Simulation summary

compound	space group	functional	cell volume per atom [Å3/atom]
ordered TaAs₀.₅P₀.₅	Imm2	DFT-PBEsol	16.3
Si4SnGe3	P21/m	GFN1-xTB (tight binding)	24.1